Calculated properties

At the r2SCAN meta-GGA level, the (010) surface of TiCoAs in Pnma (5.5 Å film) shows a mean nearest-neighbour distance of 2.360 angstrom, a slab thickness d between the centres of the outermost atoms of 4.081 angstrom and a minimum interatomic distance of 2.212 angstrom.
At the r2SCAN+rVV10 level, the magnesium mercury zinc telluride MgHg₂ZnTe₄ in P4̄m2 shows a computed band-gap energy of 0.7 eV.
At the WC level, the (100) surface of KTlCu2Cl4 in I222 (11.0 Å film) shows a valence band maximum below the vacuum level of 6.0 eV.
According to r2SCAN meta-GGA, Ag substituting for Ti in anti-CdI2-type Ti2O in P-3m1 (1 in 18) has a cell length a of 2.962 angstrom, a c of 4.869 angstrom, an average distance from the impurity site to the 3 nearest atoms of 2.506 angstrom and a per-atom volume change ΔV/V_0 of 1.331 %.
At the GAM level, BaCa2Au2 in Cmc21 shows a N(E) within ~0.4 eV of E_F of 0.719 states/eV per atom.
According to HSE06 hybrid DFT, Al₃Cu₃Nb₂Ni₃Ti in Imm2 has a N(E) within ~0.4 eV of E_F of 0.288 states/eV per atom and an alloy formation enthalpy from the F4̄3m parent compounds TiNiCuAl and NbNiCuAl of -17.83 meV/atom.
At the HSEsol level, the (100) surface of BaLaS2F in P4/nmm (6.3 Å film) shows a computed smallest direct gap of 1.176 eV.
At the r2SCAN meta-GGA level, a (112̄0)-oriented surface of calcium copper silicide CaCu₂Si in R3̄m (slab thickness = 8.1 Å) shows a specific surface energy of 1.2 J m⁻².
At the WC level, the zinc cadmium tin antimonide ZnCdSn₂Sb₄ in I4̄ shows a mean atomic volume of 32 Å^3/atom.
At the HISS level, the (101) surface of V5S4 in I4/m (11.8 Å film) (remark: doubtful: it includes the strain energy of another functional's geometry) shows a specific surface energy of 1.6 J m⁻².
At the BEEF-vdW level, the point defect Hg_Al in Pt-Al compound Pt₇Al in Fm3̄m (sublattice concentration 1/4) shows a substitutional energy of 2.5 eV.
At the HISS+SOC level, the indium hafnium oxide In₂HfO₅ in Cmcm shows a computed band-gap energy of 5.0 eV.